First-principles data

Formula  Space group  Theory  Result
Pt2 Se8 Sn1 Ti1  P2/m, No. 10  HSE06 hybrid DFT  computed band gap Eg 0.6 eV
CdZn3Te4  P-43m  SCAN  mean atomic volume 30 Å^3/atom
As1 Ba1 Rb1  P63/mmc, No. 194  GW (G0W0@HSE06)  computed band gap Eg 1.5 eV
Ti3Nb3W2Al4  I4/mmm  vdW-DF-C09  E_f -0.2 eV per atom